When Fe on the Ir site (Fe_Ir) (site 2 of 2) in RuIr3 (space group I4/mmm, tetragonal) (substitution level 1/24) is calculated with HSE06, the DOS within ~0.4 eV of E_F is 0.629 states/eV per atom, the spin polarization near E_F is -1.99 % and the maximum atom-resolved spin moment is 3.626 Bohr magnetons. When a neutral S vacancy (site 3 of 4) in NbW2MoS8 (space group Pmm2) (24-atom cell) is calculated with rSCAN, the DOS within ~0.4 eV of E_F is 0.170 states/eV per atom. We ran LDA on Cu4NiAgAl6 (space group I4/mmm) and found that its DOS within ~0.4 eV of E_F is 0.232 states/eV per atom. When a neutral Ru-on-Zr antisite defect (Ru_Zr) in ZrRuPdGa (space group I-4m2, tetragonal) (supercell size: 32 atoms) is calculated with HSE06, the DOS within ~0.4 eV of E_F is 0.309 states/eV per atom. When P on the N site (P_N) (site 2 of 5) in ordered Zr0.375Ti0.625N (space group F222, orthorhombic) (substitution level 1/16) is calculated with TM, the DOS within ~0.4 eV of E_F is 0.426 states/eV per atom. When a neutral Sr monovacancy (V_Sr) in SrMg2PtIn (space group I4mm, tetragonal) (supercell size: 25 atoms) is calculated with r²SCAN+SOC, the DOS within ~0.4 eV of E_F is 0.448 states/eV per atom. When Mg substituting for Ti in D022 TiAl3 (space group I4/mmm) (20% Mg) is calculated with vdW-DF3-opt2, the DOS within ~0.4 eV of E_F is 0.403 states/eV per atom. We ran HISS on Sb on the Al site (Sb_Al) (site 2 of 2) in D022 VAl3 (substitution level 1/27) (remark: doubtful: the average over energy may be far from the value at the Fermi level itself, and can even change the other way) and found that its DOS within ~0.4 eV of E_F is 0.157 states/eV per atom.